Computed values

amorphous Al2O3 with 7.2 OH per nm², trichloro(propyl)silane adsorbed, 1.11 nm² cell by transition-state theory on ωB97M-V//r²SCAN+rVV10 (remark: not checked against measurements; includes a surface proton's move; one patch of a glass that a learned potential made; the slab has a lower form) => Arrhenius activation energy of molecular desorption (250 °C) 0.92 eV, log10 of the rate constant of molecular desorption in s⁻¹ (150 °C) 7.6, log10 of the rate constant of molecular desorption in s⁻¹ (250 °C) 9.7, log10 of the rate constant of molecular desorption in s⁻¹ (350 °C) 11.1, log10 of the rate constant of molecular desorption in s⁻¹ (450 °C) 12.1